Task: estimate the DFT-r2SCAN result for orthorhombic Hf1 N4 Ta1 Ti2 in Pmm2 (at the lattice parameters of HfZrTi2N4).
Answer: mean nearest-neighbour distance 2.185 Å and average distance from the Ta site to its 6 nearest neighbors 2.205 Å